Computed values

r²SCAN predicts that cubic Cd1 Te1 (F4̄3m) (under [100] uniaxial compressive stress) (remark: on a k-mesh that may miss the band edges) has a computed E_g under 10% compression of 0.94 eV, a computed E_g under 12% compression of 0.90 eV, a computed E_g under 14% compression of 0.86 eV, a computed E_g under 16% compression of 0.83 eV, a computed E_g under 18% compression of 0.79 eV and a computed E_g under 20% compression of 0.75 eV.